DFT results

Within r2SCAN+rVV10, a surface Si atom (bonded to 4 Ni and Si, and to Si of the adsorbate; 0.1 Å above the adsorbate-free surface's top heavy atom) beside intact adsorbed SiMeCl3 on NiSi(010) (clean surface, Pnma indexing, b = shortest axis) (θ = 0.89 nm⁻²) (remark: the thin slab distorts; the surface is metastable, as it has a lower form; at best metastable, as a reacted form is lower) is found to have a shortest Si-Ni bond distance of 2.28 Å, a maximum Si–Ni bond length of 2.46 Å, a r(Si-Si) of 2.48 Å and a d(Si–Si) to the adsorbate of 2.39 Å.
A Si atom (bonded to 2 Ni and Al of the surface) of reacted SiI4 (split into Si (on Al and Ni) and 4 × I (on Al and Ni)) on NiAl(110) (clean surface) (θ = 1.08 nm⁻²) was studied in r2SCAN+rVV10 (remark: other products may be lower), where its minimum adsorbate–substrate bond length d(Si–Ni) equals 2.20 Å, its maximum Si–Ni bond distance to the substrate equals 2.41 Å, its Si–Al bond length to the surface equals 2.65 Å and its vertical position with respect to the top non-H surface atom prior to adsorption equals 1.7 Å.